{"formula": "Fe3Ga", "case": "slab cut parallel to the (10-10) plane, roughly 13 Å in thickness, outermost Fe sites occupied by Ni", "xc": "HSEsol", "remark": "doubtful", "E_vac − EF [eV]": 4.77}
{"formula": "Au5Cu4", "case": "slab cut parallel to the (001) plane, thickness t ≈ 7 Å", "xc": "PBEsol", "E_vac − EF [eV]": 4.81}
{"formula": "TaCoNiAl", "sg": "#216", "case": "(110) face, d_slab = 4.2 Å", "xc": "PBEsol", "E_vac − EF [eV]": 4.64}
{"formula": "Ti4Ru5Ge", "sg": "P4/mmm", "case": "(101) surface, 11.9 Å film", "xc": "HSE06", "E_vac − EF [eV]": 3.54}